We ran PET-OMAD-S (machine-learned potential) on GaPd2Sc (P4/mmm) and found that its compression modulus is 125 GPa.
We ran PBEsol on In6P3SbAs2 (Cm) and found that its compression modulus is 57 GPa.
We ran PBEsol on AlPdBaSi2 (I-4m2) and found that its compression modulus is 88 GPa.
We ran MACE-MPA-0 (machine-learned potential) on LaTiO (P4/nmm) and found that its compression modulus is 104 GPa.
We ran EAM (force field) on Pd3NiCo2Fe6 (C2/m) and found that its compression modulus is 154 GPa.
When Ga3Au2Y (P6/mmm) is calculated with PET-MAD-S 1.6 (machine-learned potential), the compression modulus is 98 GPa.
When CdPb3Se3Te (R3m) is calculated with optB88-vdW, the compression modulus is 46 GPa.
We ran vdW-DF-cx on Li5PS (P4/mmm) and found that its compression modulus is 44 GPa.
When ordered Sn0.25Ge0.375Si0.375 (Amm2) is calculated with PBEsol, the compression modulus is 66 GPa.
We ran SevenNet-0 (machine-learned potential) on TiMo2RuN4 (P-3m1) (remark: doubtful: the cell is unstable against strain in DFT) and found that its compression modulus is 360 GPa.
When MgCd2ZnTe4 (Pmm2) is calculated with PBEsol, the compression modulus is 42 GPa.
When GaPt6Sb (Fm-3m) is calculated with SG4, the compression modulus is 242 GPa.
When SnPt2HfCa (I-4m2) is calculated with HSE06, the compression modulus is 114 GPa.
When MgY3O (Pm-3m) is calculated with r2SCAN, the compression modulus is 74 GPa.
We ran r2SCAN on AlAgMg2Te4 (I-42m) and found that its compression modulus is 42 GPa.
When SnNiZr2 (P21/m) is calculated with MACE-MPA-0 (machine-learned potential), the compression modulus is 115 GPa.